DFT results

transition-state theory on r2SCAN-D4//PBE0-D3(BJ) predicts that the gas-phase reaction La(OiPr)3 + NH3 → La(NH2)(OiPr)2 + iPrOH (remark: not checked against measurements; the saddle lies below the separated products; the reactants first form a complex; the barrier from the reactants' complex may be much higher) has a log10 of the rate per molecule in s⁻¹ at a co-reactant partial pressure of 100 Pa and 200 °C of -1.1, a log10 of the rate per molecule in s⁻¹ at a co-reactant partial pressure of 100 Pa and 300 °C of 0.7 and a log10 of the rate per molecule in s⁻¹ at a co-reactant partial pressure of 100 Pa and 400 °C of 2.0.

transition-state theory on ωB97M-V//PBE0-D3(BJ) gives the gas-phase reaction Ti(NMe2)4 + H2S → Ti(NMe2)3(SH) + HNMe2 (remark: not checked against measurements; the barrier from the reactants' complex may be much higher) a log10 of the rate per molecule in s⁻¹ at a co-reactant partial pressure of 100 Pa and 200 °C of 1.5, a log10 of the rate per molecule in s⁻¹ at a co-reactant partial pressure of 100 Pa and 300 °C of 1.7 and a log10 of the rate per molecule in s⁻¹ at a co-reactant partial pressure of 100 Pa and 400 °C of 1.8.